Crystal  Symmetry  Case  Functional  Result
BaGa2Te4  Cccm  -  HSE06@PBE  theoretical electronic band gap 1.24 eV
CsN$_{2}$O$_{8}$Ta  C2/m  -  r2SCAN meta-GGA  average N-site bond length (4 nearest neighbors) 1.384 Å
In$_{2}$N$_{4}$ScY  I$\bar{4}$m2  on the lattice of YScGa2N4  HSE06 hybrid DFT  E$_{onset}$ (α = 10 μm⁻¹) 4.232 eV; power reflection coefficient at 589 nm 20.15 %; refractive index at 589 nm 2.629; k at 589 nm 0.000; refractive index at 193 nm 2.898; k at 193 nm 1.440
carbon diselenide  P4$_{2}$/mnm  at 1 GPa  optB88-vdW  theoretical smallest valence-to-conduction band gap at the same k-point 1.848 eV